Crystal & Theory & Result \\
\hline
MoC on the HfO2/SiO2 bilayer dielectric (2.2 nm/1 nm) with 4 titanium atom(s) at the contact plane and 2 yttrium atom(s) at the cap plane & DFT (PBE) & W_sep 5.82 J m-2 \\
TiN/2.75 nm HfO2/0.4 nm SiO2 (cap plane: 1 Sc + 1 Y, O-plane vacancies: 3, contact-plane vacancies: 4) & DFT (PBEsol) & W_sep 7.93 J m-2 \\
Cu Σ5(210) with two B & VASP (PBEsol) & W_sep 3.45 J m-2; energy change on solute segregation -1.53 eV per solute; dilation perpendicular to the boundary plane 0.550 Å \\
B-type CoSi2 contact to 3 × 10²⁰ cm⁻³ doped Si with 1/3 monolayer of P in atomic plane 1 & our DFT code (PBE) & W_sep 2.24 J m-2; Fermi level depth in the slab's bands 0.00 eV; base-10 logarithm of the contact resistivity to n-type material -9.27 Ω cm²; log10 of ρc for the p-type contact -8.69 Ω cm² \\